Calculated properties

formula	space group	system	method	remark	CQ(⁶⁷Zn) [MHz]
wurtzite ZnO	P63mc	Ag on Zn's site next to Li on Zn's site, charge 0, spin 1, about Cs symmetry, nucleus: Zn with 4 O at 1.92 to 2.01 Å, 3.34 Å from the atom with the most spin, mean of 2 alike	PBEsol on HSE06 geometries	the sign means little, as η is near 1	-11.3